DFT results

ZnW6SiS6 (#174) was studied in PET-OMAD-S (machine-learned potential), where its bulk modulus equals 71 GPa.
In2MgSbP (#186) was studied in DFT (PBE), where its bulk modulus equals 43 GPa.
Within DFT (PBEsol), Zn2Sc (#139) is found to have a bulk modulus of 85 GPa.
Within PET-OMat-S (machine-learned potential), Sn2Ba3O7 (#139) is found to have a bulk modulus of 107 GPa.
MgHg2S3 (Pmn21) was studied in PET-OMAD-S (machine-learned potential), where its bulk modulus equals 57 GPa.
Li2BaSe2 (#139) was studied in DFT (PBE), where its bulk modulus equals 37 GPa.
Within MACE-MPA-0 (machine-learned potential), NbTaSc2O8 (#71) is found to have a bulk modulus of 180 GPa.
Ti5Hf3N8 (#115) was studied in SevenNet-l3i5 (machine-learned potential), where its bulk modulus equals 262 GPa.
Within PET-OMat-S (machine-learned potential), In4Cu7Ni (#164) is found to have a bulk modulus of 107 GPa.
Ga3InO6 (#8) was studied in DFT (PBEsol), where its bulk modulus equals 74 GPa.
Within PET-OMat-S (machine-learned potential), IrMoO5 (Amm2) is found to have a bulk modulus of 181 GPa.
Within GFN1-xTB (tight binding), Ga7BN8 (#6) is found to have a bulk modulus of 114 GPa.